First-principles data

| Formula | Symmetry | Theory | Remark | Energy of mixing from LiBaB3S6 and LiSrB3S6 in the Cc structure [meV/atom] |
|---|---|---|---|---|
| Li2BaSrB6S12 | P1, no. 1 | PBE0 | doubtful: it includes the strain energy of another functional's geometry | 0.243 |